{"formula": "amorphous WO3 slab with a surface OH density of 4.1 per nm², modeling the native oxide on tungsten", "case": "reaction [C4H9O3P]H* + MoCl5 → [C4H9O3P]MoCl4* + HCl at a full inhibitor layer of butylphosphonic acid (bound by BuPO3H2 + OH* → PC4H10O3* + H2O; 1.4 per nm²), 1.46 nm² supercell, gas pressure 10 Pa", "xc": "transition-state theory on rev-vdW-DF2//r2SCAN+rVV10", "remark": "not checked against measurements; no saddle was found; one patch of a glass that a learned potential made; the products lie above the transition state; with estimated vibrations", "log10 of the reactive uptake coefficient at 400 °C": -5.2}
{"formula": "gas-phase insertion Pt(CH3)2(cod) + SiCl2 → Pt(SiCl2CH3)(CH3)(cod)", "case": "cod: 1,5-cyclooctadiene", "xc": "transition-state theory with Eckart tunneling on ωB97M-V//ωB97X-D3(BJ)", "remark": "this method missed its lab check on rates; overstated, as the saddle lies below the reactants; may be far slower at low pressure", "log10 of the ratio of reaction rate to collision rate at 100 °C in the high-pressure limit": -0.8, "log10 of the ratio of reaction rate to collision rate at 200 °C in the high-pressure limit": -2.0, "log10 of the ratio of reaction rate to collision rate at 300 °C in the high-pressure limit": -2.8, "log10 of the ratio of reaction rate to collision rate at 400 °C in the high-pressure limit": -3.4}